Computed values

| Compound | Symmetry | Case | Method | Remark | Result | experiment |
|---|---|---|---|---|---|---|
| Sn2SSe | Amm2 | -3% biaxial strain in the (001) plane | rev-vdW-DF2 | - | a-axis length 4.068 Å; b 4.061 Å; c-axis lattice parameter 11.78 Å; ρ_calc 5.949 g cm⁻³; average nearest-neighbor distance ⟨dNN⟩ 2.700 Å; shortest Sn–X distance (X in the first shell) 2.638 Å | - |
| Zr2CS MAX phase | - | - | DFT (LDA) | - | density of states N(E) averaged over approximately EF ± 0.2 eV 0.203 states/eV per atom | - |
| Ag2CuSn | P21/m | +3% biaxial strain in the (001) plane, other dimensions held | DFT (r2SCAN) | - | density of states N(E) averaged over approximately EF ± 0.2 eV 0.255 states/eV per atom; total energy per atom referenced to zero strain 18.56 meV/atom; mean in-plane stress σ∥ (positive = tensile) 5.227 GPa | - |
| Sc2InGaO6 | No. 8 | Cm ordering, 29% unlike pairs | SevenNet-0 (machine-learned potential) | - | cell volume per atom 12.6 Å3/atom | - |
| PdTe2 | No. 61 | under 1 GPa pressure | DFT (LDA) | - | calculated bandgap energy 0.00 eV | PdTe2 (C6, P-3m1) at ambient pressure: band gap = 0 eV (a metal, no gap) |
| Ge7C | No. 215 | - | MACE-MPA-0 (machine-learned potential) | - | ΔEf 0.26 eV atom⁻¹ | - |
| SbGaBN3 | No. 8 | - | DFT (PBEsol) | - | cell volume per atom 10.9 Å3/atom | - |
| Co2PtPd3Ni6 | No. 25 | - | DFT (PBE) | - | cell volume per atom 12.5 Å3/atom | - |
| Zr2CTe | P63/mmc | - | SevenNet-0 (machine-learned potential) | - | lowest optical phonon frequency at Γ (imaginary shown as negative) 65.56 1/cm | - |
| HfNiSi2 | No. 31 | ε_biax = +1% in the (001) plane | DFT (PBEsol) | - | maximum distance from Ni to its first-shell neighbors 2.572 Å; strain along the (001) plane normal -0.767 % | - |
| NiCuAl2 | P4/mmm | - | DFT (PBEsol) | - | Debye temperature (elastic) 490.6 K | - |
| MgCdSe2 | P3m1 | +1.5% biaxial strain in the (11-20) plane | hybrid DFT (HSE06) | - | calculated direct gap Eg,dir 2.126 eV | - |
| Ti3Ta3C4Si2 | No. 156 | ε_biax = +4.5% in the (10-10) plane | DFT (PBEsol) | doubtful: the average over energy may be far from the value at the Fermi level itself, and can even change the other way | density of states N(E) averaged over approximately EF ± 0.4 eV 0.384 states/eV per atom | - |
| Cs2TiCl3Br3 | No. 160 | under 1.5 GPa pressure | DFT (PBE) | - | calculated direct gap Eg,dir 1.643 eV | - |
| Sr2HfTiO6 | No. 38 | - | DFT (r2SCAN) | - | ρ_calc 6.330 g cm⁻³; average nearest-neighbor distance ⟨dNN⟩ 2.091 Å; a-axis length 7.960 Å; b 5.712 Å; c-axis lattice parameter 5.742 Å; avg. NN distance at the Sr site (5 neighbors) 2.761 Å | - |
| LaNbO4 | No. 65 | - | mBJ | - | effective mass of electrons 1.11 m₀ | - |